First-principles data

compound & symmetry & case & theory & result \\
\hline
NaTaSe3 & R3c & - & DFT-PBEsol & theoretical smallest direct gap 0.607 eV \\
L10 NiFe & P4/mmm & biaxial ε∥ = -1%, (001) plane & DFT-PBE & lowest optical phonon at the zone centre (negative if imaginary) 202.8 cm⁻¹ \\
orthorhombic TiSiO4 & Cmmm & - & SevenNet-0 (machine-learned potential) & lowest optical phonon at the zone centre (negative if imaginary) 163.3 cm⁻¹ \\
tetragonal MoTaW2 & P4/mmm & - & DFT-PBEsol & bulk modulus 285 GPa \\
nitratine (NaNO3) & R-3c & at 8 GPa & GW (G₀W₀@PBEsol) & theoretical smallest direct gap 7.359 eV \\
orthorhombic AuPb4 & Ccce & +5.4% [100]/[001] shear strain & DFT (r2SCAN) & density of states within about 0.2 eV of the Fermi level 0.466 states/eV per atom \\
orthorhombic AgTlVO4 & Pnma & - & PBE+U & lattice constant a 8.568 Å; lattice constant b 7.848 Å; lattice constant c 7.114 Å \\
hexagonal Co3Au3Sn2 & P-6m2 & ε_biax = +3% in the (0001) plane, all other strains zero & DFT-PBEsol & mean distance to the nearest neighbour 2.718 Å; shortest distance from Sn to its first shell of neighbours 2.645 Å; longest distance from Sn to its first shell of neighbours 2.989 Å \\